{"formula": "YFe4Si2", "sg": "P42/mnm, tetragonal", "xc": "HISS", "computed electronic band gap [eV]": 0.00}